Calculated properties

Pd2CuSn (P4/mmm) | r²SCAN | shear modulus: 49 GPa | Young's modulus: 134 GPa